α-cristobalite SiO2(101) slab bearing 4.9 single silanols (≡Si-OH) per square nanometer of surface, band of the antisymmetric Si-O stretch of O bonded to two Si (one mode per cell) at the reacting site before the step O-SiMe3* + GaMe3 → O-GaMe2* + SiMe4 (earlier: SiMe3(NMe2) binds at O-H and loses NMe2 as HNMe2), cell covering 1.6 square nanometres
functional: r²SCAN+rVV10
remark: such values missed their lab check in r2SCAN+rVV10
vibrational frequency in the harmonic approximation: 1085 cm-1
harmonic frequency ω of the deuterated analog (D for H): 1085 cm-1